With r2SCAN, we obtain for NbMn4Al (space group F-43m) a colour parameter L* of 83, a redness (a*) of 1, a CIE b* of 3 and a chroma in the CIE L*a*b* colour space of 3.

With r2SCAN, we obtain for Pd3CuAu4 (space group C2/m) a colour parameter L* of 80, a redness (a*) of 2, a CIE b* of 4 and a chroma in the CIE L*a*b* colour space of 5.

With r2SCAN, we obtain for YScSi2 (space group Amm2) a colour parameter L* of 71, a redness (a*) of 0.00, a CIE b* of -3 and a chroma in the CIE L*a*b* colour space of 3.

Calculations on Cu2AgAu6 (space group C2/m) with r2SCAN yield a colour parameter L* of 83, a redness (a*) of 4, a CIE b* of 14 and a chroma in the CIE L*a*b* colour space of 14.

With r2SCAN, we obtain for SrCuAgSn2 (space group I-4m2) a colour parameter L* of 72, a redness (a*) of 2, a CIE b* of -10 and a chroma in the CIE L*a*b* colour space of 10.

Calculations on Sr3CaSi8 (space group R32) with r2SCAN yield a colour parameter L* of 77, a redness (a*) of 1, a CIE b* of 0.00 and a chroma in the CIE L*a*b* colour space of 1.

Calculations on Ta10Ge7 (space group P-31m) with r2SCAN yield a colour parameter L* of 78, a redness (a*) of 2, a CIE b* of 5 and a chroma in the CIE L*a*b* colour space of 6.

Calculations on Ca5Mg4 (space group C2/m) with r2SCAN yield a colour parameter L* of 87, a redness (a*) of 0.00, a CIE b* of 5 and a chroma in the CIE L*a*b* colour space of 5.

Calculations on CaLaAl2Si2 (space group P-3m1) with r2SCAN yield a colour parameter L* of 71, a redness (a*) of 7, a CIE b* of 2 and a chroma in the CIE L*a*b* colour space of 7.

With r2SCAN, we obtain for YCu12 (space group I4/mmm) a colour parameter L* of 82, a redness (a*) of 3, a CIE b* of 4 and a chroma in the CIE L*a*b* colour space of 5.

Calculations on YScCS (space group R3m) with r2SCAN yield a colour parameter L* of 66, a redness (a*) of -2, a CIE b* of 6 and a chroma in the CIE L*a*b* colour space of 6.

Calculations on La4IrTe3 (space group Cmmm) with r2SCAN+rVV10 yield a colour parameter L* of 62, a redness (a*) of -5, a CIE b* of -6 and a chroma in the CIE L*a*b* colour space of 8.

With r2SCAN, we obtain for Hf2MnCu (space group Fm-3m) a colour parameter L* of 78, a redness (a*) of 0.00, a CIE b* of 9 and a chroma in the CIE L*a*b* colour space of 9.

Calculations on TiFe2Ir (space group P4/mmm) with r2SCAN yield a colour parameter L* of 83, a redness (a*) of -3, a CIE b* of 1 and a chroma in the CIE L*a*b* colour space of 3.

With r2SCAN, we obtain for LaPt4Zn2Al (space group R-3m) a colour parameter L* of 84, a redness (a*) of -1, a CIE b* of 11 and a chroma in the CIE L*a*b* colour space of 11.

Calculations on SrAl3 (space group Pmmn) with r2SCAN yield a colour parameter L* of 83, a redness (a*) of 0.00, a CIE b* of -3 and a chroma in the CIE L*a*b* colour space of 3.

Calculations on PtAuSn4 (space group P4/mmm) with r2SCAN yield a colour parameter L* of 86, a redness (a*) of 0.00, a CIE b* of 11 and a chroma in the CIE L*a*b* colour space of 11.

Calculations on NiCuSi (space group P21/m) with r2SCAN yield a colour parameter L* of 80, a redness (a*) of 1, a CIE b* of 7 and a chroma in the CIE L*a*b* colour space of 7.

With r2SCAN, we obtain for Zr4C3P (space group P63/mmc) a colour parameter L* of 71, a redness (a*) of -1, a CIE b* of -2 and a chroma in the CIE L*a*b* colour space of 2.

Calculations on Rb3Ag2CaCl9 (space group P-3m1) with r2SCAN+rVV10 yield a colour parameter L* of 32, a redness (a*) of -10, a CIE b* of 35 and a chroma in the CIE L*a*b* colour space of 36.

With r2SCAN, we obtain for Zr2Ti (space group Pnma) a colour parameter L* of 83, a redness (a*) of -1, a CIE b* of 4 and a chroma in the CIE L*a*b* colour space of 5.

With r2SCAN, we obtain for MoRh5Pt2 (space group Pbam) a colour parameter L* of 90, a redness (a*) of 0.00, a CIE b* of 1 and a chroma in the CIE L*a*b* colour space of 1.

With r2SCAN, we obtain for BaCaCu2Ga2 (space group P-3m1) a colour parameter L* of 86, a redness (a*) of -6, a CIE b* of 9 and a chroma in the CIE L*a*b* colour space of 10.

Calculations on Zr2RhGe2 (space group P4/mbm) with r2SCAN yield a colour parameter L* of 75, a redness (a*) of 0.00, a CIE b* of 0.00 and a chroma in the CIE L*a*b* colour space of 1.

With r2SCAN, we obtain for Hf2NbRh (space group P4/mmm) a colour parameter L* of 80, a redness (a*) of 1, a CIE b* of 11 and a chroma in the CIE L*a*b* colour space of 11.

With r2SCAN, we obtain for SrMgAuZn2 (space group Imm2) a colour parameter L* of 88, a redness (a*) of 5, a CIE b* of 10 and a chroma in the CIE L*a*b* colour space of 12.

With r2SCAN, we obtain for La3Au2Zn (space group Cmmm) a colour parameter L* of 84, a redness (a*) of -7, a CIE b* of 8 and a chroma in the CIE L*a*b* colour space of 11.

With r2SCAN, we obtain for La3Ru2Ga9 (space group Immm) a colour parameter L* of 80, a redness (a*) of -5, a CIE b* of 3 and a chroma in the CIE L*a*b* colour space of 6.

Calculations on LaAgIn (space group Imm2) with r2SCAN yield a colour parameter L* of 80, a redness (a*) of -4, a CIE b* of 10 and a chroma in the CIE L*a*b* colour space of 10.

With r2SCAN, we obtain for Hf2PdPt (space group Pmn21) a colour parameter L* of 76, a redness (a*) of -1, a CIE b* of 8 and a chroma in the CIE L*a*b* colour space of 8.

Calculations on Ti4CrTc5 (space group P4/mmm) with r2SCAN yield a colour parameter L* of 79, a redness (a*) of 2, a CIE b* of -2 and a chroma in the CIE L*a*b* colour space of 2.

Calculations on Y3Ga3Si2 (space group Cmcm) with r2SCAN yield a colour parameter L* of 76, a redness (a*) of 0.00, a CIE b* of 1 and a chroma in the CIE L*a*b* colour space of 1.